| Crystal | Symmetry | System | Theory | Small-strain longitudinal modulus [GPa] |
|---|---|---|---|---|
| NiSi | Pnma | MnP-type structure, axes b < a < c, in uniaxial strain normal to (010), lateral lattice held | r2SCAN | 242 |